First-principles data

crystal, symmetry, method, states at the Fermi level [per eV per atom]
Ag5In2Sn, I4/mmm, r2SCAN, 0.29